HSE run on O vacancy with 2 added H near the a-SiO2/a-InGaZnO4 interface (model 2), at a depth of 1.3 Å in amorphous InGaZnO4 from interface 2 (remark: one site in one model; one charge is only metastable; the glass itself may hold the carrier; this method missed its lab check) finished: (+2/0) charge transition level above the a-InGaZnO4 VBM = 3.44 eV
HISS run on an O vacancy with added 2 Cl near the interface of amorphous Al2O3 on amorphous InGaZnO4, 0.6 Å into the amorphous Al2O3 from interface 1 (remark: one site in one model; the same calculation in HSE06 missed its lab check) finished: (+2/0) charge transition level above the a-InGaZnO4 VBM = 1.49 eV
TASK run on oxygen vacancy (V_O) close to the interface between amorphous HfO2 and amorphous InGaZnO4, 2.4 Å from interface 1 in a-InGaZnO4, coordinated by 1 Ga, 2 In and 1 Zn (remark: one site in one model; the glass itself may hold the carrier; includes a wider rearrangement of the stack; not converged with the cell's size; a lower structure may be missing; the same calculation in HSE06 missed its lab check) finished: (+2/0) charge transition level above the a-InGaZnO4 VBM = 2.11 eV